Calculated properties

Task: estimate the ωB97M-V/SMD//B3LYP-D4 result for the first-formed intermediate of Si-Si bond scission in SiF3-SiH2SiH3 (cluster model of silicon) by F⁻ in aqueous solution (3 further explicit waters, etchant at 1 mol/L, associative path; at this point: adduct).
Answer: Si-Si WBO (bond to leaving group) 0.88, charge of the central Si in Knizia's intrinsic atomic orbital scheme 1.70 e and IAO charge q(Si) of the leaving atom 0.09 e

Task: estimate the rev-vdW-DF2 result for Ni-terminated δ-Ni2Si(100) (axes b < a < c) precovered with 2.9 PF3 per nm² with adsorbed atomic Cl (A = 1.05 nm²).
Answer: shortest Cl-Ni distance (adsorbate Cl, surface Ni) 2.26 Å

Q: What does DLPNO-CCSD(T)/CBS//B3LYP-D4 plus ωB97M-V/SMD solvation give for HF attack on an In(OH)2(H2O)-PH2 cluster representing InP with In–P bond rupture in aqueous medium (+2 explicit H₂O, c(etchant) = 1 mol/L, metal first coordinates the entering group, alternative to the most favorable path found) (remark: this method missed its lab check; the metal has fewer neighbors than in many solids, so may react far more easily than its film; the metal may hold too few waters; ωB97M-V's barriers on metals are below measured ones)?
A: The activation free energy at 25 °C (largest rise from the reactants or any earlier minimum) is 96.4 kJ mol⁻¹.

Task: estimate the r²SCAN result for O diffusion along the Σ3(111)[1-10] symmetric tilt GB in fcc Ir (remark: this method missed its lab check).
Answer: segregation energy relative to the most stable site in bulk Ir (negative = favourable) -0.19 eV

Q: What does r²SCAN give for a Sb-on-S substitution in ordered ZnSe0.25S0.75 [P-43m, no. 215] (chemically ordered alloy) (remark: this charge state isn't settled)?
A: The Bader charge of the Sb atom in charge state +5 is 1.22 e, the Bader charge of the Sb atom in charge state +2 is 0.07 e, the Bader charge of the Sb atom in charge state +1 is -0.16 e and the Bader charge of the Sb atom in charge state -1 is -0.56 e.

Q: What does HSE06 on r²SCAN geometries give for a Zn atom (bonded to 4 O; 3.61 Å from the defect) at interstitial H (charge -1; as H on metal; nearest metals Zn at 1.7 Å, Zn at 1.9 Å, Zn at 2.5 Å, Zn at 2.8 Å and Zn at 3.1 Å) in amorphous phase of In-Ga-Zn-O with 2:1:3 cation stoichiometry (remark: such values missed their lab check; a learned potential made the glass; usually not the lowest form at this charge; includes a lasting rearrangement of the glass; the sign means little, as η is near 1)?
A: The C_Q(⁶⁷Zn) is 23.6 MHz.

Task: estimate the ωB97X-D3(BJ) result for gaseous Zr(NHtBu)(OMe)3⁻ (doublet, anion of: (tert-butylamido)trimethoxozirconium) (remark: the ion is at best metastable).
Answer: maximum bond angle θ(O-Zr-O) 159 deg

Q: What does r²SCAN give for an O atom (bonded to 2 In and 1 Ga; to 3 In and 1 Ga without the defect; 3.84 Å from the defect) at an O vacancy (charge +2; the missing O was bonded to 2 In, 1 Ga and 1 Zn; nearest metals In at 2.3 Å, In at 2.3 Å, Ga at 2.3 Å, Zn at 2.4 Å and Ga at 3.6 Å) in amorphous phase of In-Ga-Zn-O with 3:2:1 cation stoichiometry (remark: such values missed their lab check; a learned potential made the glass; includes a lasting rearrangement of the glass)?
A: The oxygen-17 quadrupolar coupling C_Q is 3.86 MHz and the asymmetry parameter of the nuclear quadrupole interaction is 0.69.

Q: What does r²SCAN+rVV10 give for a-Al2O3/a-SiO2 interface with a nearby oxygen vacancy (6.1 Å into the amorphous SiO2 from interface 1, total charge 0, reaction: among the atoms of Si-Si + HF, a step that breaks F-H and forms Si-H and Si-F) (remark: one path at one site in one model; a more direct path may be much lower; may include a change elsewhere in the stack; the reactants have a lower arrangement; not checked against measurements)?
A: The forward activation energy is 0.06 eV.

Task: estimate the r²SCAN+rVV10 result for the reaction PH2C(CH3)3(g) → PH2* + C(CH3)3* (dissociative adsorption; PH2 goes to the Si rest atom and C(CH3)3 to the Si adatom) at an adatom and the nearest rest atom (bare Si and bare Si) on clean silicon (111) surface with a 2×2 array of adatoms (surface supercell of 1.54 nm²) (remark: the surface has already gained unpaired spins).
Answer: ZPE correction to the adsorption energy of the unreacted adsorbed state 0.04 eV

Q: What does HSE06-D3(BJ)//r²SCAN+rVV10 with a ωB97M-V cluster correction give for the etch step (*O)3Si(CH3) + H2O(g) → (*O)2Si(CH3)(OH) + *OH (H2O breaking the Si-O back bond) on hydroxylated (101) face of α-cristobalite (SiO2) bearing 4.9 Q³ silanols per nm² (in-plane cell area of 1.63 nm²) (remark: not checked against measurements)?
A: The E_ads of the reactant (negative if bound) is -0.70 eV.

Q: What does HSE06 give for a Si atom (bonded to 1 F at 1.60 Å, 1 O at 1.62 Å, 1 Si at 2.32 Å and 1 Ge at 2.37 Å; bonded to the added F; 0.5 Å into the Si0.5Ge0.5 from the Si0.5Ge0.5/SiO2 interface at the channel's lower face) at a Si dangling bond (backed by one Ge, one O and one Si) with added F (charge 0; 0.2 Å into the amorphous SiO2 from the Si0.5Ge0.5/SiO2 interface at the channel's lower face) in a stack of HfO2/SiO2 on strained Si0.5Ge0.5(001) lattice-matched in plane to Si (remark: one small model of the interface; the alloy is an ordered stand-in)?
A: The ground-state IAO charge of Si is 1.17 e.